DFT results

Formula; Space group; Theory; Bulk modulus [GPa]
monoclinic Al4GaInTe6; Cm, No. 8; PET-OMAD-S+D3(BJ) (machine-learned potential); 30